At the r2SCAN+rVV10 level, initially bare α-Al2O3(1-102), after replacing 6.6 O per nm² by S (A = 1.22 nm² per surface cell) (remark: a rebuilt layer, which a real surface needn't reach) shows a vacuum potential energy step change from the unmodified surface, relative to the deep-slab potential of 1.57 eV.
At the binary-encounter-Bethe (BEB) theory on Hartree-Fock orbitals with an ωB97M-V threshold level, gaseous RuO2Cl2 (name: dichlorodioxoruthenium) (remark: not checked against measurements; its ionization threshold is unsure) shows a Maxwellian electron-impact ionization rate coefficient at Te = 2 eV of 1.3e-16 m³/s, a Maxwellian electron-impact ionization rate coefficient at Te = 3 eV of 1.4e-15 m³/s and a Maxwellian electron-impact ionization rate coefficient at Te = 5 eV of 1.1e-14 m³/s.
According to HSE06-D3(BJ)//r2SCAN+rVV10, the reaction NiCl2(CO)* + 2 H* (on O) → Ni vacancy holding 2 H + NiCl2(CO)(g) at a top Ni atom (originally bonded to 5 O) on clean (100) surface of NiO (A = 1.38 nm² per surface cell) (remark: not checked against measurements; a state may be metastable; another spin state is close in energy) has a ΔE_des of the etch product of 2.48 eV.
At the r2SCAN on HSE06 geometries level, a platinum dopant on a gallium site (Pt_Ga) in zinc-blende GaAs (space group F-43m, cubic) (charge -2, spin 1/2, about Cs symmetry, nucleus: As with 1 Pt at 2.42 Å and 3 Ga at 2.43 to 2.44 Å, 2.42 Å from the atom with the most spin) (remark: rough, as it's sensitive to the k-mesh) shows a CQ(⁷⁵As) of -7.53 MHz.
At the HSE06 on r2SCAN geometries level, a Ga atom (bonded to 5 O at 1.89 to 2.05 Å) in amorphous indium gallium zinc oxide with an atomic ratio of In:Ga:Zn = 1:4:1 (pristine structure from quench run 7) (remark: such values missed their lab check; a learned potential made the glass) shows a ⁷¹Ga C_Q of 16.4 MHz.
According to PBE0-D3(BJ)//ωB97X-D3(BJ), gaseous Cr(C2H4)(CO)4⁺ (quartet, cation of: tetracarbonyl(ethylene)chromium) (remark: a ground state's spin is unsure) has an Eel(doublet) − Eel(quartet) of 0.01 eV.
According to r2SCAN molecular dynamics, a recoiling Hf atom in HfO2 (monoclinic baddeleyite structure, axes a < b < c, β = 99°, bonded to 7 O, 192-atom cell at 0 K, kicked about 3° off [010], 38° from pointing at a bonded neighbour, on a line that passes 1.3 Å from the O atom 1.6 Å ahead) has a max. PKA displacement (E_PKA = 11.9 eV) of 1.55 Å, a max. PKA displacement (E_PKA = 14.3 eV) of 2.32 Å, a max. PKA displacement (E_PKA = 17.2 eV) of 2.57 Å, a max. PKA displacement (E_PKA = 20.6 eV) of 2.80 Å, a max. PKA displacement (E_PKA = 24.8 eV) of 3.03 Å and a max. PKA displacement (E_PKA = 29.7 eV) of 3.26 Å.
At the DFT (r2SCAN) level, a suspended (110)-oriented film, 2.97 nm in thickness, of OsAl (space group Pm-3m, cubic) (thickness of 14 atomic planes) (remark: not checked against measurements) shows an excess energy with respect to bulk at 0 K of 0.150 eV per atom and an excess energy per unit nominal surface area at 0 K of 2.64 J/m^2.
According to ωB97M-V/SMD//B3LYP-D4, the aqueous oxidation of the Si-H bond in SiF3-H by H2O2 with NH3 (multi-step oxidation pathway, 3 extra explicit waters, 1 mol L⁻¹ pre-associated etchant) (remark: this method missed its lab check; probably too high, as this functional overestimates saddles with a long O-O bond) has a gas-phase ΔEel part of the activation Gibbs energy at 25 °C of 71.0 kJ mol⁻¹, a solvation part of ΔG_act (continuum model, T = 25 °C) of 23.2 kJ mol⁻¹, a zero-point energy contribution to the Gibbs free energy of activation at 25 °C of -9.3 kJ mol⁻¹, a thermal enthalpy contribution to the Gibbs free energy of activation at 25 °C of -1.6 kJ mol⁻¹ and a −TΔ‡S (25 °C) of 4.2 kJ mol⁻¹.
At the rev-vdW-DF2 level, an ordered monolayer of the phosphonic acid C12H11O3P (R-PO(OH)2 → RPO3H* + ½ H2, R = biphenyl-4-yl) on clean Co(0001) single-crystal surface (molecules packed at 3.81 per nm², 2 to a cell) (remark: this kind of calculation missed its lab check; such tilts were far too large) shows an average cant angle of the tails, measured from the surface normal of 17 °.
According to r2SCAN+rVV10, SrZrO3 (perovskite, 8 f.u. cell, 1 La in place of Sr, 1 N in place of O) (most stable configuration found, stress-free, Pm symmetry, pseudocubic setting (a ≤ b ≤ c)) (remark: not checked against measurements; the cell is polar, so this may be a frozen ferroelectric's response; includes local shifts around the defects) has an ionic polarization calculated from formal charges of 1.5 μC/cm².
At the transition-state theory on rev-vdW-DF2//r2SCAN+rVV10 level, the reaction O-Sn(tBu)(NMe2)2* + H2O → O-Sn(tBu)(NMe2)(OH)* + HNMe2 (co-reactant's ligand exchange; following O-H* + Sn(tBu)(NMe2)3 → O-Sn(tBu)(NMe2)2* + HNMe2; the grafted Sn is bonded to one O and one OH of the surface) on hydroxyl-covered β-Ga2O3(010) surface bearing 5.8 terminal and 5.8 bridging OH groups nm⁻² (lateral cell area of 1.37 nm²) (remark: r2SCAN+rVV10 missed its lab check on barriers; a higher saddle may lie on the way; a lower path may exist; the barrier may be largely the molecule's release from another site) shows a log10 of the surface reaction rate constant in s⁻¹, starting from the adsorbed state, at 300 °C of 7.3 and a log10 of the surface reaction rate constant in s⁻¹, starting from the adsorbed state, at 400 °C of 8.2.
At the r2SCAN+rVV10 level, a freestanding (101)-oriented tetragonal Hf0.5Zr0.5O2 (P42/nmc) thin film with a thickness of 6 cation layers (Miller indices w.r.t. a = 3.6, b = 3.6, c = 5.2 Å, alternating Hf/Zr planes, clean, 1 V_O and 2 Nd_Hf per 45 Å², subsurface dopants (cation layer 2)) (remark: not checked against measurements; the doped film is only metastable) shows a mean change on doping in the bond vectors of cation layer 1, counted from the face near the dopants of 0.53 Å, a mean change on doping in the bond vectors of cation layer 2, counted from the face near the dopants of 0.39 Å, a mean change on doping in the bond vectors of cation layer 3, counted from the face near the dopants of 0.16 Å, a mean change on doping in the bond vectors of cation layer 4, counted from the face near the dopants of 0.08 Å, a mean change on doping in the bond vectors of cation layer 5, counted from the face near the dopants of 0.04 Å and a mean change on doping in the bond vectors of cation layer 6, counted from the face near the dopants of 0.04 Å.
According to RPBE//rev-vdW-DF2, the reaction SiH3CH3* → CH3* + SiH3* on Si-terminated tetragonal WSi2(112) precovered with 8.0 Cl per nm² (1.24 nm² cell) (remark: the surface itself rearranges; the layer rearranges into a lower form than its reference; the layer has a lower arrangement that the search missed; counts from the reactant's rearranged layer; the top may be too high, as its layer is in a higher form than the reactant's; may include a further rebuilding of the surface; only an estimate, as no saddle converged; the reactant is unbound in this method, so this means little) has an intrinsic activation energy of the surface step, from the adsorbed reactant of 4.24 eV.
At the r2SCAN on HSE06 geometries level, an iridium dopant on a zirconium site (Ir_Zr) in m-ZrO2 (charge -2, spin 1/2, about C1 symmetry, nucleus: Zr with 7 O at 2.06 to 2.29 Å and 1 Ir at 2.83 Å, 2.83 Å from the atom with the most spin) (remark: not checked against measurements; this charge is never the stable one) shows an e²qQ/h (⁹¹Zr) of -18.5 MHz.
According to optB88-vdW//rev-vdW-DF2, CH3 adsorbed on the Ir(111) surface precovered with 7.8 × 10^14 CO/cm² (lateral cell area: 1.03 nm²) (remark: the same calculation in rev-vdW-DF2 missed its lab check on clean surfaces; the layer rearranges into a higher form than its reference, and a lower one may exist) has an adsorption energy E_ads (negative = bound) of -1.76 eV and an E_ads − E_ads(clean surface), positive if weaker of 0.43 eV.
At the rev-vdW-DF2//r2SCAN+rVV10 level, Zr(NEtMe)4 adsorbed on GaN(0001), with OH on three in four of the top Ga atoms and H2O on the rest (0.95 intact molecules per nm²) (remark: not checked against measurements; the slab has an unscreened polarization field; the surface is metastable, as it has a lower form; at best metastable, as a reacted form is lower in r2SCAN+rVV10) shows an adsorption energy (negative if bound) of -0.77 eV.
According to rev-vdW-DF2 + harmonic transition-state theory, outward F diffusion at NiSi2(111) (Si-terminated) (weakest-bound F_ads of 3 per cell (5.9 atoms nm⁻²), starting 2.58–5.16 Å below the surface and ending in the first 2.58 Å below it, both at minimum-energy sites, coadsorbates staying on the surface) (remark: not checked against measurements; a whole plane shifted sideways, so it may depend on the slab's size) has a log10 k (k in s⁻¹) at 200 °C of 3.9, a log10 k (k in s⁻¹) at 300 °C of 5.4 and a log10 k (k in s⁻¹) at 400 °C of 6.4.
According to DFT (r2SCAN), a pair made of a magnesium dopant on an indium site and a phosphorus antisite on the indium site (Mg_In–P_In) in ZB InP (charge 0, C1 symmetry, local vibrational mode: the 10th highest of 12 found about its light atoms, in a phonon gap) (remark: its lab check passed, but had no case like this; further local modes may be missing) has a ²⁴Mg → ²⁶Mg isotope shift of the harmonic frequency (defect Mg atom substituted) of -1.8 cm^-1.
According to PBEsol with spin-orbit coupling, an SnS-type monolayer of SnGeSeTe (Ge and Se above, Sn and Te below) (relaxed from a polar start) (remark: not checked against measurements; another form is lower than the polar one) has a valence-band maximum (VBM) referenced to the upper vacuum level, located 0.78 of the way along Γ→X of -4.391 eV and a conduction-band minimum (CBM) located 0.89 of the way from Γ to Y, measured from the upper-surface vacuum level of -3.771 eV.
At the optB86b-vdW on r2SCAN geometries level, Ta migration by the interstitial mechanism in Ti2CN (space group I41/amd) (an ordered alloy) (remark: not checked against measurements) shows an activation energy for migration in the [100] direction of 2.15 eV, an upper bound on the 3D migration barrier of 2.90 eV and a solution energy at the highest saddle point, relative to bulk Ta of 10.89 eV.
At the transition-state theory with Eckart tunneling on PW6B95-D3(BJ)//ωB97X-D3(BJ) level, the vapor-phase oxidative addition (OA) step Pt(CH2CHCH2)2 + CH4 → PtH(CH2CHCH2)2(CH3) (remark: the same calculation in ωB97M-V missed its lab check on rates; may be far slower at low pressure) shows a log₁₀ of the rate coefficient in cm³ molecule⁻¹ s⁻¹ at 100 °C in the high-pressure limit of -39.6, a log₁₀ of the rate coefficient in cm³ molecule⁻¹ s⁻¹ at 200 °C in the high-pressure limit of -33.9, a log₁₀ of the rate coefficient in cm³ molecule⁻¹ s⁻¹ at 300 °C in the high-pressure limit of -30.1 and a log₁₀ of the rate coefficient in cm³ molecule⁻¹ s⁻¹ at 400 °C in the high-pressure limit of -27.4.
At the DFT (r2SCAN) level, a pair made of a silicon dopant on an yttrium site and an oxygen vacancy (Si_Y–V_O) in bixbyite Y2O3 (charge state -3, at the Y site coordinated by 6 O at 2.25–2.33 Å) (remark: such values missed their lab check, which had only other elements) shows a defect-induced change in the 3d binding energy of one yttrium atom 2.9 Å from the center of the defect (initial-state model, relative to the perfect crystal) of -0.58 eV, an initial-state Y 3d core-level binding-energy shift relative to the perfect crystal (single atom 3.0 Å from the defect center, lower value of the 2 inequivalent sites at that distance) of -0.81 eV, an initial-state ΔEB(Y 3d) w.r.t. perfect crystal (one atom at r = 3.0 Å from defect center, higher-valued of 2 site types at this r) of -0.74 eV, an initial-state Y 3d core-level binding-energy shift relative to the perfect crystal (single atom 3.5 Å from the defect center, lower value of the 2 inequivalent sites at that distance) of -0.66 eV, an initial-state ΔEB(Y 3d) w.r.t. perfect crystal (one atom at r = 3.5 Å from defect center, higher-valued of 2 site types at this r) of -0.58 eV and a defect-induced change in the 3d binding energy of one yttrium atom 4.1 Å from the center of the defect (initial-state model, relative to the perfect crystal) of -1.07 eV.
According to transition-state theory on HSE06-D3(BJ)//r2SCAN+rVV10, the ligand transfer F* + TiCl4 → Cl* + TiFCl3, which hands Cl to a top Cd atom (originally bonded to 7 F) on (111) surface of CdF2 (A = 1.50 nm² per surface cell) (remark: r2SCAN+rVV10 missed its lab check on barriers; a higher saddle may lie on the way; the products lie above the transition state) has a log10 of the surface reaction rate constant in s⁻¹ at 150 °C, from the adsorbed state of 5.5, a log10 of the surface reaction rate constant in s⁻¹ at 250 °C, from the adsorbed state of 7.0 and a log10 of the surface reaction rate constant in s⁻¹ at 350 °C, from the adsorbed state of 8.0.